Computed values

Task: estimate the transition-state theory with Eckart tunneling on ωB97M-V//ωB97X-D3(BJ) result for the protonolysis reaction SiH2Cl2(g) + CH3C(O)OH(g) → SiHCl2OC(CH3)(O)(g) + H2(g) (remark: this method missed its lab check on rates).
Answer: base-10 logarithm of the high-pressure-limit probability of reaction per collision at 100 °C -16.3, base-10 logarithm of the high-pressure-limit probability of reaction per collision at 200 °C -14.2, base-10 logarithm of the high-pressure-limit probability of reaction per collision at 300 °C -12.7 and base-10 logarithm of the high-pressure-limit probability of reaction per collision at 400 °C -11.7

Task: estimate the transition-state theory with Eckart tunneling on ωB97M-V//ωB97X-D3(BJ) result for the gas-phase protolysis Nb(N(CH3)2)5 + N2H4 → Nb(N(CH3)2)4(NH2NH) + HN(CH3)2 (remark: this method missed its lab check on rates).
Answer: base-10 logarithm of the high-pressure-limit probability of reaction per collision at 100 °C -10.8, base-10 logarithm of the high-pressure-limit probability of reaction per collision at 200 °C -10.0, base-10 logarithm of the high-pressure-limit probability of reaction per collision at 300 °C -9.4 and base-10 logarithm of the high-pressure-limit probability of reaction per collision at 400 °C -8.9

Q: What does transition-state theory with Eckart tunneling on ωB97M-V//ωB97X-D3(BJ) give for the gas-phase protolysis Si(CH3)3(N(CH3)2) + CH3CH2OH → Si(CH3)2(N(CH3)2)(OCH2CH3) + CH4 (remark: this method missed its lab check on rates)?
A: The base-10 logarithm of the high-pressure-limit probability of reaction per collision at 100 °C is -30.7, the base-10 logarithm of the high-pressure-limit probability of reaction per collision at 200 °C is -25.6, the base-10 logarithm of the high-pressure-limit probability of reaction per collision at 300 °C is -22.3 and the base-10 logarithm of the high-pressure-limit probability of reaction per collision at 400 °C is -19.9.

Task: estimate the transition-state theory with Eckart tunneling on ωB97M-V//ωB97X-D3(BJ) result for the protonolysis reaction Al(CH3)2I(g) + HI(g) → Al(CH3)I2(g) + CH4(g) (remark: this method missed its lab check on rates).
Answer: base-10 logarithm of the high-pressure-limit probability of reaction per collision at 100 °C -6.9, base-10 logarithm of the high-pressure-limit probability of reaction per collision at 200 °C -6.3, base-10 logarithm of the high-pressure-limit probability of reaction per collision at 300 °C -5.9 and base-10 logarithm of the high-pressure-limit probability of reaction per collision at 400 °C -5.5

Task: estimate the transition-state theory with Eckart tunneling on ωB97M-V//ωB97X-D3(BJ) result for the protonolysis reaction Ta(OH)3Br2(g) + H2O(g) → Ta(OH)4Br(g) + HBr(g) (remark: this method missed its lab check on rates; overstated, as the saddle lies below the reactants).
Answer: base-10 logarithm of the high-pressure-limit probability of reaction per collision at 100 °C -3.4, base-10 logarithm of the high-pressure-limit probability of reaction per collision at 200 °C -3.8, base-10 logarithm of the high-pressure-limit probability of reaction per collision at 300 °C -4.0 and base-10 logarithm of the high-pressure-limit probability of reaction per collision at 400 °C -4.2

Q: What does transition-state theory with Eckart tunneling on ωB97M-V//ωB97X-D3(BJ) give for IrCl(CO)2 + CH3OH → IrH(CH3O)Cl(CO)2 (gas phase, oxidative addition) (remark: this method missed its lab check on rates; may be far slower at low pressure; the pair may be trapped as a complex)?
A: The base-10 logarithm of the high-pressure-limit probability of reaction per collision at 100 °C is -10.4, the base-10 logarithm of the high-pressure-limit probability of reaction per collision at 200 °C is -9.4, the base-10 logarithm of the high-pressure-limit probability of reaction per collision at 300 °C is -8.7 and the base-10 logarithm of the high-pressure-limit probability of reaction per collision at 400 °C is -8.2.

Q: What does transition-state theory with Eckart tunneling on ωB97M-V//ωB97X-D3(BJ) give for the gas-phase protolysis Si(CH3)(N(CH3)2)(NH2)2 + NH3 → Si(N(CH3)2)(NH2)3 + CH4 (remark: this method missed its lab check on rates)?
A: The base-10 logarithm of the high-pressure-limit probability of reaction per collision at 100 °C is -30.6, the base-10 logarithm of the high-pressure-limit probability of reaction per collision at 200 °C is -25.3, the base-10 logarithm of the high-pressure-limit probability of reaction per collision at 300 °C is -21.8 and the base-10 logarithm of the high-pressure-limit probability of reaction per collision at 400 °C is -19.3.

Task: estimate the transition-state theory with Eckart tunneling on ωB97M-V//ωB97X-D3(BJ) result for the abstraction reaction GeH4 + NH2 → GeH3 + NH3 in the gas phase.
Answer: base-10 logarithm of the high-pressure-limit probability of reaction per collision at 100 °C -3.8, base-10 logarithm of the high-pressure-limit probability of reaction per collision at 200 °C -3.5, base-10 logarithm of the high-pressure-limit probability of reaction per collision at 300 °C -3.2 and base-10 logarithm of the high-pressure-limit probability of reaction per collision at 400 °C -3.0